Computed values

Q: What does r²SCAN give for TlSc3B (space group Pm-3m)?
A: The vibrational free energy (50 K) is 39 meV/atom, the vibrational free energy (100 K) is 35 meV/atom, the vibrational free energy (200 K) is 16 meV/atom, the vibrational free energy (298 K) is -13 meV/atom, the vibrational free energy (600 K) is -141 meV/atom and the vibrational free energy (1000 K) is -370 meV/atom.

Q: What does r²SCAN give for TiAlCuS4 (space group Imma)?
A: The rms displacement at 298 K (Ti, a) is 0.111 Å, the rms displacement at 298 K (Ti, b) is 0.107 Å, the rms displacement at 298 K (Ti, c) is 0.102 Å, the rms displacement at 298 K (S, a) is 0.081 Å, the rms displacement at 298 K (S, b) is 0.080 Å and the rms displacement at 298 K (S, c) is 0.084 Å.